HgNa2Se2 (I4/mmm), (001) biaxial strain, ε_∥ = +1.6%, ε_⊥ = 0 by PBEsol -> static dielectric constant ε_0 8.2
Ir4P4Se3Te (R3) by PBEsol -> static dielectric constant ε_0 21.2
ZnCd3S4 (P-43m) by PBEsol (remark: doubtful) -> static dielectric constant ε_0 9.7
CdMg2S5Zn2 (I-4m2), biaxially strained by +1.5% in the (001) plane by PBEsol -> static dielectric constant ε_0 8.3
Mg2O4Ti (P-3m1), shear strain of +4.5% between the [1-100] and [0001] directions by r2SCAN+D3(BJ)-ATM -> static dielectric constant ε_0 9.5; vs experimental value: unstrained Mg2O4Ti (Fd-3m): static permittivity = 14 (ceramic, approximate)
C4HfSn2Ti (P3m1), biaxially strained by -2% in the (11-20) plane by r²SCAN -> static dielectric constant ε_0 16.8
CdCs3H5 (I4/mcm) by r²SCAN -> static dielectric constant ε_0 8.4
CsS3Si (P-1), -0.75% uniaxial strain parallel to [100] by PBEsol -> static dielectric constant ε_0 8.4
La3O8Y (Cm) by PBEsol -> static dielectric constant ε_0 15.5
CaCsP (P4/nmm), under 2 GPa by r²SCAN -> static dielectric constant ε_0 10.4
Li3NbS3Te (R3m), biaxially strained by +1% in the (0001) plane by PBEsol -> static dielectric constant ε_0 4.6
GaInS2Te (Cc) by PBEsol -> static dielectric constant ε_0 12.4